{"formula": "CTi₂Tl MAX phase", "xc": "r²SCAN+rVV10", "magnetic moment [μB per atom]": 0.00}
{"formula": "Bi₂CuI₃O₂", "sg": "P4/nmm", "xc": "r²SCAN+rVV10", "magnetic moment [μB per atom]": 0.00}